Simulation summary

PBEsol gives a-Ru36Al54C10 (melt-quenched) (remark: some light atoms bonded to each other; not fully relaxed; a learned potential made the glass) a density of 6.25 g/cm³.
rev-vdW-DF2 gives solid C7H20BNOSi (SMILES [BH3-][N+]1([Si](C)(C)C)CCOCC1) (molecular crystal, space group P21/c, 4 formula units per primitive cell) a density of 1.101 g/cm³, a lattice constant along the unique axis of 11.517 Å and a lowest optical phonon wavenumber at Γ of 30 cm-1.
rev-vdW-DF2 gives solid Mn(C12H28NP2S2)2 (C12H28NP2S2 has SMILES CC(C)P(=S)(N=P([S-])(C(C)C)C(C)C)C(C)C) (molecular crystal, space group P-1, 2 formula units per primitive cell) a density of 1.315 g/cm³.
rev-vdW-DF2 gives solid Mn(C5H5)(C3F4)(CO)2 (C3F4 has SMILES FC(F)=C=C(F)F) (molecular crystal, space group P-1, 2 formula units per primitive cell) a density of 1.947 g/cm³ and a lowest optical phonon wavenumber at Γ of 31 cm-1.
r2SCAN+rVV10 gives Pca2₁ Hf0.5Zr0.5O2 with 6.25% Ag on cation sites, compensated by vacancies on 4.69% of O sites (stress-free, one quasi-random Hf15Zr15Ag2O61 cell) a density of 8.073 g/cm³ and an effective polar phonon frequency of 277 cm-1.
r2SCAN+rVV10 predicts that Mg-doped wurtzite ZnS with Mg on 41.7% of cation sites (stress-free, one quasi-random Zn28Mg20S48 cell) has a density of 3.231 g/cm³, an effective polar phonon frequency (perpendicular to c) of 305 cm-1 and an effective polar phonon frequency (along c) of 299 cm-1.
PBEsol predicts that zinc atoms randomly occupying aluminum lattice sites in CuAl2 (space group #140) (24.8 per 100 lattice sites, or 37% of the Al sites) has a density of 5.71 g/cm³ and a volume change from the perfect crystal with as many sites (uncertain by 0.5 points or more) of -2.2 %.
PBEsol gives magnesium atoms randomly occupying aluminum lattice sites in Al (space group #225) (25.0 per 100 lattice sites) a density of 2.49 g/cm³ and a volume change from the perfect crystal with as many sites (uncertain by 0.5 points or more) of 8.4 %.